Q: What does r2SCAN+rVV10 give for Al3Se4 (space group P-43m, no. 215)?
A: The reflectivity difference ΔR between polarisations at λ = 633 nm is 0 points, the avg. imaginary dielectric constant from band-to-band transitions (800–2500 nm) is 5.3, the mean absorption cross section per unit volume of a small sphere in water at wavelengths from 700 to 1350 nm is 38.6 μm² per μm³ and the mean absorption cross section per unit volume of a small sphere in water at wavelengths from 400 to 700 nm is 3.9 μm² per μm³.

Q: What does DFT-HSE06 give for Mg4VO5 (space group C2/m, no. 12) (temperature: 300) (remark: without scattering by spins)?
A: The BTE-calculated κ_latt in the direction of easiest heat flow at 300 K (DFT-HSE06) is 33.48 W/m-K, the orientation-averaged phonon thermal conductivity at 300 K excluding phonon-isotope scattering (BTE with the HSE06 hybrid functional) is 28.46 W/m-K, the κ_lat (a axis, 300 K, HSE06 BTE) is 26.23 W/m-K, the HSE06 phonon thermal conductivity in the b direction at 300 K from Boltzmann transport theory is 33.48 W/m-K and the BTE-predicted c-direction phonon thermal conductivity κph at 300 K in HSE06 is 24.47 W/m-K.